DFT results

According to LDA, K₂LiAgSe₂ in P4̄m2 has an energy of mixing from KAgSe and KLiSe in the P4/nmm structure of -12.72 meV/atom.
According to LDA, K₄Li₃AgSe₄ in I4̄2m has an energy of mixing from KAgSe and KLiSe in the P4/nmm structure of -5.779 meV/atom.